Calculated properties

1. Ba2SrLu2O5Te (I4/mmm): MACE-MPA-0 (machine-learned potential) shear modulus (Hill average) 22.99 GPa, Young's modulus (Hill average) 62.10 GPa, highest zone-centre vibration of the computed cell 672.2 cm⁻¹, energy of mixing from Sr3Lu2O5Te and Ba3Lu2O5Te in the P4/mmm structure -10.68 meV/atom, Poisson's ratio (Hill average) 0.351
2. BaSr2Cu (R3m), Hf at the Sr position (Hf_Sr) (site 1 of 2), sublattice concentration 1/14: r2SCAN density of states within about 0.4 eV of the Fermi level 1.060 states/eV per atom
3. InGa2As2Sb (I-4m2), Mg at the Ga position (Mg_Ga), sublattice concentration 1/10: PET-OMat-S+D3(BJ) (machine-learned potential) substitution energy 0.04 eV
4. NbIrCo2 (P4/mmm), Ni at the Co position (Ni_Co), sublattice concentration 1/16: r2SCAN density of states within about 0.4 eV of the Fermi level 0.739 states/eV per atom
5. Ag3PtF7 (Cm): LC-ωPBE calculated widest gap near the Fermi level 8.350 eV, calculated gap between filled and empty levels 8.350 eV
6. hexagonal ZrO (P-62m), (10-11) surface, 5.2 Å film: LDA density of states within about 0.2 eV of the Fermi level 0.629 states/eV per atom
7. SrCo2Sb2 (I4/mmm): OFR2 magnetic moment 0.34 μB/atom
8. MgTl2SnS4 (I-42m), Ga at the Sn position (Ga_Sn), sublattice concentration 1/4: HSE06 substitution energy 0.46 eV
9. ZrCrB(001) surface (P4/nmm), 6.7 Å thick: LDA (VWN) density of states within about 0.2 eV of the Fermi level 0.932 states/eV per atom
10. HfB2 (P-3m1), Sn substituting for Hf, 1 in 18: rev-vdW-DF2 (remark: doubtful: it includes the strain energy of another functional's geometry) substitution energy 7.10 eV
11. RhSnS (P-1), Se at the S position (Se_S), sublattice concentration 1/12: HSE12s calculated widest gap near the Fermi level 0.393 eV, calculated gap between filled and empty levels 0.393 eV
12. La3Pt9ZnB2 (P-3m1), P at the B position (P_B), sublattice concentration 1/4: r2SCAN+SOC density of states within about 0.4 eV of the Fermi level 0.284 states/eV per atom